Simulation summary

WMo3S7Te [P3m1, no. 156], (0001) biaxial strain, ε∥ = +2%, ε⊥ = 0 by PBE+D3(BJ) -> E(ε) − E(0) 11.25 meV per atom, average of the two in-plane principal stresses (tension taken as positive) 5.036 GPa
Rb2AuMnCl6 [P-3m1, no. 164] by PBEsol -> computed energy band gap 0.00 eV
V6AlSb [Pm-3, no. 200] by PBEsol -> average DOS within approximately ±0.2 eV of the Fermi level 1.447 states/eV per atom
cubic Laves phase NbCo2, biaxially strained by -3% in the (001) plane by PBE (remark: doubtful) -> net magnetization 0.00 μB per atom